Calculated properties

According to HSE06 hybrid DFT, the (110) surface of Nb2WMo6 (space group C2/m) (8.4 Å film) (remark: doubtful: it includes the strain energy of another functional's geometry) has a surface energy of 3.46 J/m². At the PET-OMAD-S (machine-learned potential) level, the (11-20) facet of rhombohedral Cu2PdSc4Mg (space group R-3m) (4.7 Å film) shows a surface energy of 1.10 J/m². At the SevenNet-l3i5 (machine-learned potential) level, the (11-20) facet of rhombohedral Al3CuCo (space group R3m) (5.5 Å film) shows a surface energy of 1.15 J/m². According to MACE-MPA-0 (machine-learned potential), the (100) facet of trirutile zinc tantalate (9.5 Å film) has a surface energy of 0.81 J/m².